Nb3VO8 (Pmmm) / rSCAN (remark: doubtful: it includes the strain energy of another functional's geometry) / enthalpy of formation -2.83 eV per atom
ε-bismuth oxide / PBEsol / median energy of optical excitations 5.657 eV
Al₅Co₂Ni₂Pt (Amm2, No. 38) / PET-OMat-S (machine-learned potential) (remark: without LO-TO splitting) / maximum zone-center phonon frequency (no LO-TO splitting) 365 1/cm
Al₃Ga₂O₈ (C2/m, No. 12), -1.5% strain along the [100] axis, no transverse cell relaxation / PBEsol / average DOS within approximately ±0.4 eV of the Fermi level 0.369 states/eV per atom / strain energy per atom 2.157 meV per atom / longitudinal stress in uniaxial tension (+) or compression (−) -4.364 GPa
CHf₃Ni (Cmcm, No. 63) / HSE06 / calculated energy band gap 0.00 eV
Zn3HgS2Se2 (R3m) / r2SCAN / harmonic average of the effective mass of holes over crystal directions 0.311 m_0
AlCo₃Ge₂Mo₂W (Pm, No. 6) / r2SCAN / average DOS within approximately ±0.2 eV of the Fermi level 0.856 states/eV per atom
CrIr7 (Fm-3m) / LDA / calculated energy band gap 0.00 eV
Ba₃Ge₄ (Cmmm, No. 65), biaxially strained by -1.5% in the (001) plane / HSE06 / calculated energy band gap 0.32 eV
CdO₄Sc₂ (P4̄2m, No. 111) / rSCAN / harmonic average of the effective mass of holes over crystal directions 1.929 m_0
vanadyl phosphate (P4₂/mbc, No. 135), +2% strain along the [001] axis, no transverse cell relaxation / r²SCAN+D3(BJ) / harmonic average of the effective mass of holes over crystal directions 4.381 m_0
Ni₂Si₄TiV (P4/mmm, No. 123), P4/mmm site ordering, fraction of unlike pairs = 67% / r2SCAN / a 3.756 Å / c-axis length 6.868 Å / crystallographic density Dx 5.630 g/cm^3 / average nearest-neighbor distance 2.531 Å
AlPt₂Y (P6₃/mmc, No. 194) / PET-MAD-S 1.6 (machine-learned potential) / volume per atom 18.8 Å³/atom
Al₅AsGa₃P₇ (R3m, No. 160), biaxially strained by -0.75% in the (0001) plane / PBEsol / volume per atom 20.4 Å³/atom
chalcopyrite zinc tin arsenide, biaxially strained by +1.5% in the (001) plane, cell otherwise fixed / r2SCAN / strain energy per atom 4.647 meV per atom / direction-averaged in-plane stress σip (positive for tension) 1.968 GPa
α-PtTi / HSE06 / average DOS within approximately ±0.2 eV of the Fermi level 0.575 states/eV per atom / mean Fermi speed 6.211 10⁵ m/s